Computed values

* a-InGaZnO4 cooled at a rate of 270 × 10¹² K/s, O atom (bonded to 2 In, 1 Ga and 1 Zn; 2.78 Å from the defect) at interstitial H (charge -1; as H on metal; nearest metals Zn at 1.7 Å, In at 2.0 Å, Zn at 2.1 Å, Ga at 2.7 Å and Ga at 3.4 Å): r2SCAN meta-GGA (remark: such values missed their lab check; a learned potential made the glass; usually not the lowest form at this charge) ¹⁷O NMR quadrupolar coupling parameter C_Q -2.20 MHz, EFG asymmetry parameter η 0.44